- RbK₂TaO₈ (I4̄, #82): DFT-PBEsol ⟨ε<sub>∞</sub>⟩ 2.766, directionally averaged long-wavelength refractive index 1.663, signed birefringence (n<sub>ε</sub> − n<sub>ω</sub>) 0.007
- Sr4Al2TaNbO12 (I4/mmm): PBE0@PBE theoretical band gap 3.40 eV
- PdNiGeSi (P21): DFT-PBEsol formation energy per atom -0.38 eV per atom
- MgLu2Ga (Fm-3m), (110) surface, 10.0 Å film: DFT-PBEsol surface energy 1.10 J m-2